interstitially segregated O at the Σ3 (111)[1-10] STGB in bcc Mo, one O atom per 0.17 nm² of boundary, pulled along its normal at 0 K with the lateral lattice held, 30-site bicrystal 4.5 Å across at its narrowest with boundaries 14 Å apart, strain counted from the clean bicrystal's length, tension positive by r2SCAN => normal stress (at 0% strain) -5.8 GPa, normal stress (at 3% strain) 5.8 GPa, normal stress (at 6% strain) 14.8 GPa, normal stress (at 9% strain) 18.6 GPa, normal stress (at 10.5% strain) 20.5 GPa, normal stress (at 11.25% strain) 21.3 GPa
perfect crystal of fcc Rh, pulled normal to (111) at 0 K with the lateral lattice held and no shear, in its smallest cell, which allows no slip, tension positive by r2SCAN => normal stress (at 30% strain) 37.4 GPa
interstitial O at the Σ9 (114)[1-10] symmetric tilt grain boundary in bcc W, one O atom per 0.21 nm² of boundary, pulled along its normal at 0 K with the lateral lattice held, 34-site bicrystal 4.5 Å across at its narrowest with boundaries 13 Å apart, strain counted from the clean bicrystal's length, tension positive by r2SCAN (remark: not fully relaxed) => normal stress (at 15% strain) 17.7 GPa
Σ5 (210)[001] symmetric tilt grain boundary in fcc Cu, pulled along its normal at 0 K with the lateral lattice held, 30-site bicrystal 3.6 Å across at its narrowest with boundaries 12 Å apart, 450 eV cutoff, strain counted from the clean bicrystal's length, tension positive by PBEsol (remark: not fully relaxed) => normal stress (at 21.75% strain) 14.6 GPa, normal stress (at 22.5% strain) 15.1 GPa, normal stress (at 24% strain) 14.5 GPa
substitutionally Cd-doped Σ5 (210)[001] symmetric tilt GB in fcc Al, one Cd atom per 0.18 nm² of boundary, pulled along its normal at 0 K with the lateral lattice held, 32-site bicrystal 4.0 Å across at its narrowest with boundaries 15 Å apart, strain counted from the clean bicrystal's length, tension positive by RPBE => normal stress (at 0% strain) -2.5 GPa, normal stress (at 3% strain) 0.6 GPa, normal stress (at 6% strain) 2.9 GPa, normal stress (at 9% strain) 4.6 GPa, normal stress (at 12% strain) 5.9 GPa, normal stress (at 13.5% strain) 6.1 GPa
Ga substituting for Ag at the Σ5 (310)[001] symmetric tilt grain boundary in fcc Ag, one Ga atom per 0.27 nm² of boundary, pulled along its normal at 0 K with the lateral lattice held, 40-site bicrystal 4.1 Å across at its narrowest with boundaries 13 Å apart, strain counted from the clean bicrystal's length, tension positive by PBEsol (remark: not fully relaxed) => normal stress (at 15% strain) 7.1 GPa
Zr substituting for Ni at the Σ9 (221)[1-10] symmetric tilt grain boundary in CsCl-type NiAl, one Zr atom per 0.25 nm² of boundary, pulled along its normal at 0 K with the lateral lattice held, 56-site bicrystal 4.0 Å across at its narrowest with boundaries 14 Å apart, strain counted from the clean bicrystal's length, tension positive by PBEsol (remark: a lower structure of the boundary may exist; a rearranged structure's, as it has already given way in part) => normal stress (at 12% strain) 13.2 GPa, normal stress (at 15% strain) 16.1 GPa, normal stress (at 18% strain) 18.2 GPa, normal stress (at 19.5% strain) 18.8 GPa, normal stress (at 20.25% strain) 15.4 GPa, normal stress (at 21% strain) 15.8 GPa
Σ5 (210)[001] symmetric tilt grain boundary in fcc Ir, pulled along its normal at 0 K with the lateral lattice held, 30-site bicrystal 3.9 Å across at its narrowest with boundaries 13 Å apart, 450 eV cutoff, strain counted from the clean bicrystal's length, tension positive by r2SCAN (remark: not fully relaxed; a rearranged structure's, as it has already given way in part) => normal stress (at 9% strain) 15.0 GPa
(101)[010] symmetric tilt grain boundary in C11b WSi2, pulled along its normal at 0 K with the lateral lattice held, 24-site bicrystal 3.2 Å across at its narrowest with boundaries 12 Å apart, 450 eV cutoff, strain counted from the clean bicrystal's length, tension positive by r2SCAN => normal stress (at 15.75% strain) 41.2 GPa